formula, space group, case, theory, remark, result
TiZrPSe₂, #10, -, vdW-DF3-opt1, -, energy of formation -1.28 eV per atom
In2AlN2Sb, P3m1, -, DFT-PBEsol, doubtful: the cell is unstable against strain in DFT, elastic constant C11 161.4 GPa; elastic constant C12 68.26 GPa; elastic constant C13 18.58 GPa; elastic constant C33 75.83 GPa; elastic constant C44 -38.48 GPa
rubidium magnesium indium fluoride (RbMgInF₄), #107, -, SevenNet-l3i5 (machine-learned potential), -, energy of formation -2.81 eV per atom
AgGeSeS₂, #12, -1.5% (001) biaxial strain, rVV10, without LO-TO splitting, top optical phonon 374 cm⁻¹
titanium zinc silicide (Ti₃Zn₂Si), #123, -, DFT-HSE06, -, volume 15.0 Å³ per atom
TiIrSi, P-62m, -, DFT-PBEsol, -, density of states within about 0.2 eV of the Fermi level 0.676 states/eV per atom
intermetallic HfPdSn, #63, -, DFT-r2SCAN, -, energy of formation -0.58 eV per atom
intermetallic HfZr₄Ag, #123, -, DFT-PBEsol, -, "resistivity times mean free path, ρλ (along c) 22.75 10⁻¹⁶ Ω m²; Poisson's ratio (Hill average) 0.338; longitudinal speed of sound in a polycrystal 4.266 km/s; transverse speed of sound in a polycrystal 2.109 km/s; elastic Debye temperature 254.9 K"